Computed values

When the (110) surface of CaMgAgGa (space group F-43m) (7.3 Å film) is calculated with DFT (PBEsol), the surface energy is 0.8 J m⁻². We ran BLYP on the (11-20) surface of In (space group P63/m) (8.8 Å film) (remark: doubtful: it includes the strain energy of another functional's geometry) and found that its surface energy is 0.1 J m⁻². In the lab, In (I4/mmm) shows a mean surface energy of 0.63 J/m² (generally measured just below melting point). We ran vdW-DF3-opt2 on the (100) surface of Hg5S2Se2Te (space group I-4m2) (8.7 Å film) (remark: doubtful: it includes the strain energy of another functional's geometry) and found that its surface energy is 0.3 J m⁻². When BaCaZnIn (110) (space group F-43m, No. 216) (11.1 Å thin film) is calculated with HSE06 hybrid DFT (remark: doubtful: it includes the strain energy of another functional's geometry), the surface energy is 0.5 J m⁻².